Calculated properties

| compound | symmetry | system | functional | remark | surface energy [J m-2] |
|---|---|---|---|---|---|
| chalcopyrite ZnSnN2 | I-42d | (211) surface | DFT-r2SCAN | may be polar | 1.9 |
| CsLiGa2S2Cl4 | P31 | (11-20) surface | DFT-r2SCAN | perhaps lowered by a distortion | 0.3 |
| LiCuO | I4/mmm | (110) surface | DFT-r2SCAN | - | 0.5 |
| GdBiCr2O6 | Pmn21 | (001) surface | DFT-r2SCAN | - | 1.4 |
| Pb₄TeF₆(011̄5) surface | R3̄m, no. 166 | - | r2SCAN+rVV10 | - | 0.3 |
| GaAs₅(010) surface | Pna2₁, no. 33 | - | r2SCAN+rVV10 | - | 0.2 |
| Sc₃Al₅O₁₂(110) surface | Ia3̄d, no. 230 | - | DFT-r2SCAN | - | 2.2 |
| NaAu | Fm-3m | (331) surface | DFT-r2SCAN | - | 0.1 |
| ScSi(110) surface | I4₁/amd, no. 141 | - | DFT-r2SCAN | - | 1.3 |
| Zr3W4N12 | P4/nbm | (221) surface | DFT-r2SCAN | - | 1.3 |
| Cs₆SBr(111̄) surface | C2/m, no. 12 | - | r2SCAN+rVV10 | - | 0.1 |
| AgHg₂AlTe₄(110) surface | I4̄2m, no. 121 | - | r2SCAN+rVV10 | - | 0.3 |
| FeSbO3 | Cmc21 | (100) surface | r2SCAN+U | - | 0.7 |
| FeCoSi₂(110) surface | P2₁, no. 4 | - | DFT-r2SCAN | - | 2.2 |
| Ac₅Pb₃Ge(0001) surface | P6₃/mcm, no. 193 | - | DFT-r2SCAN | - | 0.7 |
| RbTlNb₂Mo₂O₁₂(112̄0) surface | R3m, no. 160 | - | DFT-r2SCAN | - | 0.2 |